At the PET-OMAD-S (machine-learned potential) level, C15 CaAl2 [Fd-3m] shows an E_form of -0.34 eV per atom. Experimentally, it has a formation enthalpy of -100 kJ/mol.
According to r2SCAN meta-GGA, hexagonal vanadium(III) nitride [P63/mmc, #194] (started as NiAs type) (remark: doubtful: it includes the strain energy of another functional's geometry) has an E_form of -1.24 eV per atom. As measured, VN (B1, Fm-3m) has a formation enthalpy of -217.3 kJ/mol.
At the PET-MAD-S 1.6 (machine-learned potential) level, hexagonal intermetallic WPb2 [P6222, #180] shows an E_form of 1.10 eV per atom.
At the RPBE level, tetragonal potassium scandium tantalum oxide (KSc2TaO6) [P4mm, #99] shows an E_form of -2.68 eV per atom.
According to DFT (PBE), hexagonal iron monoantimonide [P63/mmc, #194] (spins ferromagnetic) has an E_form of 0.02 eV per atom. In the lab, FeSb (P63/mmc) shows a formation enthalpy of -10 kJ/mol, or -0.052 eV/atom.
According to DFT (PBE), Zr2SiGeO8 [Pmmm] (remark: doubtful: it includes the strain energy of another functional's geometry) has an E_form of -2.48 eV per atom.
According to PET-MAD-S 1.6 (machine-learned potential), K4ScTaCl12 [R-3m] has an E_form of -2.11 eV per atom.
According to DFT (PBE), monoclinic RePt3S6Se2 [P2/m, #10] (remark: doubtful: it includes the strain energy of another functional's geometry) has an E_form of -0.24 eV per atom.
According to MACE-MPA-0 (machine-learned potential), Pb3ZrSn2O9 [Cmmm] has an E_form of -1.86 eV per atom.
At the PET-OMat-S (machine-learned potential) level, cubic rhenium ditelluride [Pa-3, #205] (remark: doubtful: it includes the strain energy of another functional's geometry) shows an E_form of 0.25 eV per atom.
At the rev-vdW-DF2 level, rhombohedral BePbSTe [R3m, #160] shows an E_form of -0.53 eV per atom.
According to DFT (PBEsol), a nanosheet of tungsten molybdenum selenide (WMoSe4) has an E_form of -0.53 eV per atom.
At the DFT-LDA level, Pb2Ga2Te5 [P-3m1] (remark: doubtful: it includes the strain energy of another functional's geometry) shows an E_form of -0.19 eV per atom.
At the DFT (PBEsol) level, trigonal Sn3SSe2 [P-3m1, #164] shows an E_form of -0.23 eV per atom.
According to DFT (PBE), rhombohedral lithium tantalum niobium oxide (Li2TaNbO6) [R-3, #148] has an E_form of -2.65 eV per atom.
According to MS2, orthorhombic GeSi3C4 [Pmm2, #25] (remark: doubtful: it includes the strain energy of another functional's geometry) has an E_form of 0.61 eV per atom.
According to RPBE, orthorhombic intermetallic NbCo2Ni [Pmm2, #25] (remark: doubtful: it includes the strain energy of another functional's geometry) has an E_form of -0.04 eV per atom.
At the PET-OMAD-S (machine-learned potential) level, cubic intermetallic CdIn [Pm-3m, #221] shows an E_form of 0.04 eV per atom.
According to DFT (PBEsol), monoclinic hafnium titanium oxide (HfTi3O8) [Cm, #8] has an E_form of -3.18 eV per atom.
At the PET-OMat-S (machine-learned potential) level, orthorhombic magnesium cadmium mercury telluride (MgCdHg3Te5) [Imm2, #44] shows an E_form of -0.36 eV per atom.
At the DFT (PBEsol) level, tetragonal WTeO6 [P4/mmm, #123] shows an E_form of -1.51 eV per atom.
At the DFT (PBEsol) level, hexagonal WNbCN [P-6m2, #187] shows an E_form of -0.43 eV per atom.
According to DFT (PBEsol), B2 NiZn (remark: doubtful: it includes the strain energy of another functional's geometry) has an E_form of -0.25 eV per atom.
At the DFT (PBEsol) level, trigonal cerium yttrium oxide (Ce2YO3) [P-3m1, #164] shows an E_form of -2.96 eV per atom.